HSE06 on r2SCAN geometries gives an O atom (neighbours Ga at 1.81 Å (which has 5 O), Zn at 1.93 Å (4 O), In at 2.15 Å (5 O); 2.72 Å from the defect) at an O vacancy holding two H (charge 0; as two H on metals; the missing O was bonded to 2 In, 1 Ga and 1 Zn; nearest metals Zn at 2.1 Å, In at 2.2 Å, Ga at 2.3 Å, In at 2.4 Å and In at 3.3 Å) in amorphous indium gallium zinc oxide with an atomic ratio of In:Ga:Zn = 1:2:1 (remark: such values missed their lab check; a learned potential made the glass) a ¹⁷O C_Q of -2.42 MHz and a η (EFG) of 0.86.

RPBE ΔSCF on r2SCAN+rVV10 geometries gives a C atom (in C12H10Co2O6; bonded to O and Co; one of 4 alike) of reacted dicobalt hexacarbonyl tert-butylacetylene (rearranged) on pristine aluminum (111) substrate (coverage 0.91 per nm²) (remark: its lab check passed, but had no case like this; other products may be lower) a binding energy of the C 1s photoemission line (zero at the Fermi level, calibrated using one measured line) of 286.31 eV.

rev-vdW-DF2 predicts that the band of the rock of CH3 bonded to In and Mo (the higher in wavenumber of 2 such; one mode per cell) at the reacting site after the step InMe3 → InMe2* + Me* on pristine Mo(110) slab (1.1 nm² cell) (remark: such values missed their lab check in r2SCAN+rVV10; the product may have lower forms) has a vibrational frequency in the harmonic approximation of 594 cm^-1.

rev-vdW-DF2 predicts that an ordered monolayer of the alkyne C6H10 (R-C≡CH → RCC* + ½ H2, R = butyl) on pristine (111) facet of Ag (remark: this kind of calculation missed its lab check) has an energetically most favorable coverage on a per-molecule basis (out of 3.97, 4.63 and 5.56) of 3.97 molecules/nm².

r2SCAN+rVV10 gives the reaction P-O + H2S → P-SH + H-O of one molecule with one P-O bond in phosphosilicate glass (PSG) with P:Si = 1:8 (Si32P4O74 model) (at one 1.56 Å bond picked as typical, with the attacked P bonded to 4 O, and the leaving O to 1 P and 1 Si at an angle of 153° to the bond) (remark: this method missed its lab check on reaction energies; the glass is a bond-switching model) a Gibbs free energy of reaction at 25 °C with each gas at 1 bar of 1.40 eV, a Gibbs free energy of reaction at 400 °C with each gas at 1 bar of 2.05 eV and a Gibbs free energy of reaction at 900 °C with each gas at 1 bar of 2.88 eV.

HSE06 ΔSCF on r2SCAN+rVV10 geometries gives a surface Ti atom (bonded to 5 O, and to I of the adsorbate; 1.6 Å below the adsorbate-free surface's top heavy atom; one of 3 alike) beside intact adsorbed HfI4 on hydroxylated anatase TiO2(001), with 4.7 terminal OH per nm² (coverage 0.78 per nm²) (remark: its lab check passed, but had no case like this; the real surface's full reconstruction is left out; its calibration, in a metal, may not carry over; less sure, as electrons probably drifted into a level that the hole pulls down; less sure for a transition metal in a compound) a Ti 2p3/2 core ionization energy (relative to the vacuum level of the surface with no adsorbate, calibrated using one experimental peak) of 463.39 eV.

harmonic transition-state theory on optB88-vdW//rev-vdW-DF2 predicts that the dissociation of adsorbed (CH3)2NNH2 into CH3N(CH2)NH2* and H* on Rh(111) bearing 1.3 hexafluoroacetylacetonate per nm² (1.57 nm² cell, hfac: hexafluoroacetylacetonate) (remark: the same calculation in rev-vdW-DF2 missed its lab check on clean surfaces' barriers; any barrier to entering the layer is left out; may be too fast, as any rise to the separated fragments isn't counted) has a log10 γ (reaction probability per gas-phase collision with the surface, no blocking by the layer, 300 °C) of 0.0.

HSE06 on r2SCAN+rVV10 geometries gives a bilayer of H-MoSTe (Te-Mo-S from the bottom) on H-MoSTe (S-Mo-Te from the bottom) in AbA BcB stacking (sites lettered from the bottom, anions in capitals) (remark: not checked against measurements) an energy separation of the two uppermost valence bands at the K point of 32 meV and a ⟨φ⟩_top − ⟨φ⟩_bottom (layer averages of the electrostatic potential at the atoms) of -16.3 mV.

HSE predicts that the aluminum–aluminum complex (Al_Si–Al_Si) in β-CSi (in its lowest form at each charge) (remark: not checked against measurements) has an algebraically smallest eigenvalue of Pij, the elastic dipole tensor, in the -1 charge state with EF at the valence-band edge (positive if the crystal expands) of 4.1 eV, a P2 (principal elastic dipole components ordered P1 ≤ P2 ≤ P3, positive = expansive), q = -1, EF = E_VBM of 14.1 eV and an elastic dipole tensor, max. principal value (q = -1, EF at VBM, > 0 for expansion) of 14.3 eV.

harmonic transition-state theory on optB88-vdW//rev-vdW-DF2 predicts that the reaction Sc(acac)3* → Sc(acac)2* + acac* on Al/Sc-terminated Al3Sc(111) precovered with 10.3 Sc per nm² (2.03 nm² cell, acac: acetylacetonate) (remark: the same calculation in rev-vdW-DF2 missed its lab check on clean surfaces' barriers; the saddle has no imaginary mode on a rigid slab; may be too fast, as any rise to the separated fragments isn't counted) has a log10 of the reaction probability per gas-surface collision at 300 °C of 0.0.

PBEsol on r2SCAN geometries predicts that silicon-site potassium in C2SiTi3 (P63/mmc, No. 194) (remark: not checked against measurements) has a solution energy of K relative to bulk K and bulk Si of 4.72 eV.

rev-vdW-DF2 gives a 6-layer stack of BN in Ab Bc Ca Bc Ca Ab stacking (sites lettered from the bottom, anions in capitals) (remark: not checked against measurements) a valence-band maximum (VBM) vs. vacuum above the slab of -5.622 eV and an EC − E_vac,top of -1.582 eV.

r²SCAN predicts that an O atom (bonded to 3 Ga; 2.69 Å from the defect) at an O vacancy holding one H (charge +1; as H on metal; the missing O was bonded to 3 Ga; nearest metals Ga at 1.8 Å, Ga at 2.0 Å, Ga at 2.1 Å, Ga at 3.1 Å and Ga at 3.6 Å) in amorphous In-Ga-O with In:Ga = 1:5 (remark: not checked against measurements; a learned potential made the glass; without the cell's charged background, about 0.2 eV higher per unit of positive charge; with the core hole its sign may differ) has an initial-state O 1s core-level shift (CLS) from the mean O binding energy in the defect-free film of -0.25 eV and an O 1s binding energy shift without final-state effects, relative to the same atom in the absence of the defect of -0.11 eV.

TASK on r2SCAN geometries predicts that c-Si (Fd-3m) at a substitutional N doping level of 2.3×10²⁰ cm⁻³ (atomic fraction 0.463%) (periodic array of neutral dopants, at the undoped r2SCAN lattice, site symmetry 3m, no spin-orbit coupling) (remark: not checked against measurements; another form is close in energy, and other methods may prefer it) has a N character of the CBM of 1.2 % and a CB edge exchange splitting (minority spin minus majority spin) of -0.046 eV.

r2SCAN ΔSCF predicts that an O atom (neighbours Ga at 1.84 Å (which has 4 O), Ga at 1.88 Å (5 O), Ga at 1.93 Å (5 O)) in amorphous indium gallium zinc oxide with an atomic ratio of In:Ga:Zn = 1:4:1 (defect-free, quenched sample 8) (remark: not checked against measurements; a learned potential made the glass) has an O 1s core-level shift (CLS) from the mean O binding energy in the pristine film of 0.15 eV.

PBEsol on HSE06 geometries predicts that Ir on Si's site in zinc-blende SiGe (F-43m) (an ordered alloy, charge 0, spin 1/2, about C3v symmetry, nucleus: Ge with 4 Si at 2.40 to 2.41 Å, 6.13 Å from the atom with the most spin, mean of 3 alike) (remark: the isotropic part lacks core polarization) has an isotropic ⁷³Ge hyperfine constant of -13.9 MHz and a ⁷³Ge anisotropic hf coupling A_aniso (A∥ = A_iso + 2A_aniso) of -0.60 MHz.

HSE predicts that Y/Mo co-substituted Pca2₁ ZrO2 (Y on 6.25% of cation sites, Mo on 3.12% of cation sites) (stress-free, one quasi-random Zr29Y2MoO64 cell) (remark: not checked against measurements) has a cell parameter a of 5.303 Å, a b of 5.075 Å and a c-axis lattice constant of 5.100 Å.

r²SCAN predicts that germanium-site aluminum in α-quartz GeO2 (P3121, No. 152) (net spin 2 μB at charge +1 and 1 μB at charge 0, in a metastable form at charge 0) (remark: one charge would lose its carrier to a band) has a configuration coordinate displacement ΔQ for the +1/0 transition of 1.51 amu^½ Å and a largest single-atom relaxation between charge states +1 and 0 of 0.12 Å.

ωB97M-V/SMD//B3LYP-D4 predicts that the aqueous-phase germanium–silicon bond oxidation of Ge(SiH3)2(OH)-SiH3 (a model cluster for SiGe) with H2O2 as the oxidant and F⁻ present (3 further explicit waters, etchant at 1 mol/L, its parts already together, multistep oxidation) (remark: this method missed its lab check; ωB97M-V's barriers for Ge and SiGe are far above those from measured etch rates) has a maximum Gibbs energy rise from the reactants or any minimum to a later transition state at 25 °C of 69.5 kJ mol⁻¹ and a decadic logarithm of the Eyring–Polanyi rate per bond in s⁻¹ at 25 °C with the pre-formed etchant complex at 1 mol dm⁻³ of 0.6.

RPBE//rev-vdW-DF2 gives Cl elimination from adsorbed SiH2Cl2 to adsorbed SiH2Cl on Si-terminated PtSi(011) (lattice axes b < a < c) carrying 5.1 F/nm² (1.58 nm² cell) (remark: the surface itself rearranges; the layer rearranges into a higher form than its reference, and a lower one may exist) a reverse activation energy relative to the separately adsorbed products of 1.18 eV.

TASK predicts that interstitial H near the Si(001)/Si3N4 interface (1.5 Å into the amorphous Si3N4 from interface 2, bonded to 1 N at charge +1, bonded to 1 Si at charge -1) (remark: one site in one model; its depth differs with its charge; the same calculation in HSE06 missed its lab check) has a thermodynamic charge-state transition energy (+1/-1) from the top of the silicon valence band of 1.00 eV.

HSE06 ΔSCF predicts that a Si atom (bonded to 3 O at 1.67 to 1.71 Å; 2.2 Å from the defect's centre; 0.9 Å into the amorphous SiO2 from the interface) at an O vacancy with added 2 H (charge -2; 1.1 Å into the amorphous HfO2 from the interface) in a stack of amorphous HfO2 on amorphous SiO2 (remark: atoms' shifts narrowly missed their lab check; one small model of the interface; the frozen core made Si's shifts 12% too large in test molecules) has a Si 2p core-level shift relative to the same atom in the defect-free structure of -1.97 eV.

r2SCAN ΔSCF on r2SCAN+rVV10 geometries gives an N atom (in NH2; bonded to 2 H, and to 2 Cu of the surface; one of 2 alike) of the adsorbed product of the step N2H4 → NH2* + NH2* (N2H4 dissociates at its N-N bond) on pristine copper (111) substrate (coverage 1.14 per nm²) (remark: the product may have lower forms) a binding energy of the N 1s photoemission line (zero at the Fermi level, calibrated using one measured line) of 397.56 eV.

RPBE on r2SCAN geometries gives carbon-site rhodium in CNb (Fm-3m, No. 225) (remark: not checked against measurements; the ideal crystal is unstable in this method) a dissolution energy of Rh with bulk Rh and diamond as reference states of 3.30 eV.

HSE gives the phosphorus–vacancy complex (P_S–V_Mo) in 2H-MoS2 (2H polytype, at the measured lattice, charge -3, C1 but nearly Cs symmetry, local vibrational mode: the highest of 2, mainly a stretch of S-P) (remark: the structure may be metastable in r2SCAN) a vibrational frequency in the harmonic approximation of 547 cm^-1.

RPBE//r2SCAN+rVV10 gives the ligand transfer F* + SiCl4 → Cl* + SiFCl3, which hands Cl to a top In atom (originally bonded to 6 F; already with 1 Cl in place of as many F) on InF3(01-12) facet (1.17 nm² cell) (remark: not checked against measurements; other bonds change too; the product has a lower form) a ΔE (separated reactants → separated products) of 0.10 eV and a desorption energy of the volatile product of -0.17 eV.

HISS predicts that N substituting for O near the SiO2/Al0.25Ga0.75N interfaces on both polar faces (2.2 Å into the amorphous SiO2 from interface 1, the metal face, (0001), of Al0.25Ga0.75N against SiO2, at a site bonded to 2 Si) (remark: one site in one model; includes a wider rearrangement of the stack; the same calculation in HSE06 missed its lab check) has a (+2/+1) charge transition level above the VBM of Al0.25Ga0.75N of 1.22 eV and a (0/-1) charge transition level above the VBM of Al0.25Ga0.75N of 2.03 eV.

LC-ωPBE-D3(BJ)/SMD//B3LYP-D4 with no outer waters gives the reaction [WO3(OH)]⁻(aq) + C7H6O3(aq) ⇌ [WO2(C7H4O3)(OH)(H2O)]⁻(aq) (ligand, in any protonation state: salicylate) (remark: not checked against measurements, and ωB97M-V/SMD's mean absolute error on binding constants is 9.3 log units) a logarithmic equilibrium constant log K at 25 °C of 2.2.

HISS predicts that H_i in a-Sn-Zn-O (Sn:Zn = 1:1) (155-atom sample no. 1, Fermi level at the conduction band minimum, against ½H2) (remark: a learned potential made the glass; not checked against measurements) has a formation energy of the most favorable site in the +1 charge state of -1.08 eV and an energy of formation at the most favourable site (charge -1, only the hydride included at -1) of 0.49 eV.

HSE predicts that N on Si's site with added H near the interface of nitrided SiO2 on 4H-SiC(11-20) (2.3 Å into the 4H-SiC from interface 1) (remark: one site in one model; the passivant doesn't stay bonded at the defect; its depth differs with its charge; this method missed its lab check) has an isotropic hyperfine constant a_iso for C-13 on the atom carrying the most spin, charge state +1 of 176.5 MHz.

GGA-PBEsol gives an isolated Pt atom on 2×1-reconstructed Si(100) with each dimer atom capped by one H (remark: the same calculation in r2SCAN+rVV10 missed its lab check on barriers; the adatom is metastable, as it's lower once it enters or rearranges the surface; it may sink or react before it hops) a ΔE_hop, easy direction of 0.877 eV and a hopping barrier in the direction with the second-lowest diffusion barrier of 0.877 eV.

PBEsol on r2SCAN+rVV10 geometries gives rock-salt MgO co-substituted on the Mg site by 2 Ga and 2 Li in 16 formula units (lowest arrangement found, stress-free, space group P4/mmm, pseudocubic axes a ≤ b ≤ c) (remark: this method missed its lab check) an optical dielectric constant ε_opt (E ∥ a) of 3.36, a bb component of the electronic dielectric tensor of 3.33 and a clamped-ion dielectric constant in the c direction of 3.33.